Computed values

Crystal	Symmetry	Functional	Remark	Calculated smallest valence-to-conduction band separation at the same k-point [eV]	Calculated band gap including spin-orbit coupling [eV]	Calculated direct band gap with SOC [eV]
CsErGeTe₃	P2₁/m	HSE	4f levels left out	1.25	0.98	1.05